Crystal & Space group & Functional & Result \\
\hline
PdRaH$_{2}$ & P4/mmm, #123 & r2SCAN+rVV10 & E$_{f}$ -0.48 eV per atom \\
HgSb$_{2}$ & P$\bar{3}$m1, #164 & GGA-PBEsol & net spin moment 0.00 μB/atom \\